* beta-Y2Si2O7 in C2/m: DFT-HSE06 computed electronic band gap 6.62 eV
* CrWSi4C6 in P3m1: vdW-DF2 computed electronic band gap 0.00 eV